DFT (r2SCAN) gives La2AgBiS5 [Pnma] a density of 5.82 g/cm³.
r2SCAN+rVV10 predicts that C4H4ClN3 [P21/c] has a density of 1.61 g/cm³.
DFT (r2SCAN) predicts that tetragonal La2CuAl7 [P-4m2] has a density of 4.29 g/cm³.
DFT (r2SCAN) predicts that monoclinic AgAl2O(BO3)2 [C2] has a density of 3.20 g/cm³.
DFT (r2SCAN) gives orthorhombic K3Sm(BO3)2 [Pnma] a density of 3.58 g/cm³.
r2SCAN+rVV10 predicts that orthorhombic Ba2RhAs [Amm2] has a density of 6.30 g/cm³.
DFT (r2SCAN) gives tetragonal MgPd5In2 [I4/mmm] (remark: elastically unstable) a density of 9.97 g/cm³.
DFT (r2SCAN) predicts that cubic YBiF6 [Fm-3m] has a density of 3.90 g/cm³.
DFT (r2SCAN) gives La2Rh4GeAs3 [P-4m2] a density of 8.83 g/cm³.
r2SCAN+rVV10 gives monoclinic Sn3Te2S [C2/c] a density of 6.09 g/cm³.
DFT (r2SCAN) predicts that tetragonal Ba5Au [P4/mmm] has a density of 4.59 g/cm³.
DFT (r2SCAN) gives tetragonal Fe5Zn4 [I4/mmm] (remark: elastically unstable) a density of 7.97 g/cm³.
DFT (r2SCAN) gives monoclinic SrTeF6 [C2/m] a density of 4.37 g/cm³.
r2SCAN+U predicts that cubic MoP2O7 [Pa-3] has a density of 3.16 g/cm³.
DFT (r2SCAN) gives orthorhombic Ti4N [Cmmm] (remark: elastically unstable) a density of 4.68 g/cm³.
DFT (r2SCAN) gives orthorhombic MgTa5Ru6 [Immm] a density of 13.7 g/cm³.
DFT (r2SCAN) predicts that cubic ScTiRhIr [F-43m] (remark: elastically unstable) has a density of 10.3 g/cm³.
DFT (r2SCAN) gives tetragonal Ta2Fe5AlB2 [P4/mbm] a density of 10.7 g/cm³.
DFT (r2SCAN) gives cubic UCr2Al20 [Fd-3m] a density of 3.99 g/cm³.
DFT (r2SCAN) gives monoclinic AlNb(PO4)2(SO4) [Cc] a density of 2.99 g/cm³.
r2SCAN+U gives monoclinic Tl2CoF4 [C2/m] (remark: elastically unstable) a density of 7.70 g/cm³.
DFT (r2SCAN) gives orthorhombic Y5Al2 [Ibam] a density of 4.21 g/cm³.
r2SCAN+rVV10 predicts that tetragonal Mg3SnSe4 [I-42m] (remark: elastically unstable) has a density of 3.68 g/cm³.
DFT (r2SCAN) predicts that tetragonal Ca2Pt3ZnSn4 [P-4m2] has a density of 8.96 g/cm³.
DFT (r2SCAN) gives orthorhombic Fe3N2 [Pbcm] a density of 6.13 g/cm³.
r2SCAN+rVV10 predicts that orthorhombic Sr3Au [Cmcm] has a density of 4.72 g/cm³.
r2SCAN+U gives CrP2O6 [C2/c] (remark: elastically unstable) a density of 3.24 g/cm³.
DFT (r2SCAN) predicts that orthorhombic CaYCu2Si4 [Amm2] has a density of 4.47 g/cm³.
r2SCAN+rVV10 gives cubic InTa4Te4Se4 [F-43m] a density of 8.19 g/cm³.
DFT (r2SCAN) predicts that tetragonal Sr2Pt4SnGe3 [P-4m2] has a density of 10.5 g/cm³.
DFT (r2SCAN) gives cubic ScHfRh2 [Fm-3m] (remark: elastically unstable) a density of 10.5 g/cm³.
DFT (r2SCAN) gives monoclinic TiVW4 [C2/m] a density of 14.9 g/cm³.